DFT results

We ran the mean of r2SCAN and BEEF-vdW on an oxygen adlayer on a Re(0001) slab strained by +5% and found that its O adatom adsorption energy (1/4 ML) is -3.87 eV, its incremental adsorption energy of O from 1/4 to 1/2 ML coverage is -3.73 eV, its adsorption energy E_ads of the O added between 1/2 and 1 ML is -3.21 eV, its work function change at 1/4 ML is 0.11 eV, its ω⊥ of adsorbed O at θ = 1/4 ML is 496 cm^-1 and its surface–subsurface layer swap energy with adsorbed O is 0.00 eV/atom. We ran r2SCAN (VASP, free layers: 2, k points: 12, layers: 4) on oxygen adsorbed on a single atomic layer of technetium over iridium on rhenium (0001) and found that its O adatom adsorption energy (1/4 ML) is -4.06 eV and its work function change at 1/4 ML is -0.07 eV. We ran RPA (VASP, free layers: 2, k points: 12, layers: 4) on oxygen on a monolayer of Tc on Re(0001) at -2% strain and found that its O adatom adsorption energy (1/4 ML) is -3.55 eV and its incremental adsorption energy of O from 1/4 to 1/2 ML coverage is -3.26 eV. We ran RPA (GPAW, k points: 12) on an O adlayer on a monolayer Ni film on Cu(111) under an imposed strain of -1% and found that its O adatom adsorption energy (1/4 ML) is -2.35 eV.